Simulation summary

[r2SCAN] rhenium (Re) (space group P6_3/mmc, No. 194), shear plane (10-10), shear direction [-12-10], remaining stresses zero (remark: in r2SCAN the structure is unstable, or nearly so, even before it's strained): strain energy at 15.6% shear strain = 136.2 meV per atom, strain energy at 17.5% shear strain = 159.4 meV per atom, strain energy at 21% shear strain = 203.1 meV per atom